{"compound": "beta-niobium oxyphosphate", "space_group": "Pnma, orthorhombic", "system": "+2% uniaxial strain along [100], other dimensions held", "method": "GGA-PBEsol", "⟨dNN⟩ [Å]": 1.643, "smallest first-neighbour distance of phosphorus [Å]": 1.533, "largest P–ligand distance in the first coordination shell [Å]": 1.552}
{"compound": "ordered VSe1.5Te0.5", "system": "nanosheet", "method": "GGA-PBE", "⟨dNN⟩ [Å]": 2.536, "distance between the outermost atomic planes [Å]": 3.440, "a-axis length [Å]": 3.405, "b [Å]": 5.887, "V-site bond length averaged over the 6 nearest neighbours [Å]": 2.560}
{"compound": "MoSTe", "space_group": "F-43m, cubic", "system": "on the lattice of SnSTe", "method": "GGA-PBE", "⟨dNN⟩ [Å]": 2.621, "Mo-site bond length averaged over the 3 nearest neighbours [Å]": 2.375}
{"compound": "Ge2As2Te5", "space_group": "P-3m1, trigonal", "system": "-3% biaxial strain in the (0001) plane, other dimensions held", "method": "rev-vdW-DF2", "⟨dNN⟩ [Å]": 2.869, "smallest first-neighbour distance of tellurium [Å]": 2.822, "largest Te–ligand distance in the first coordination shell [Å]": 2.980}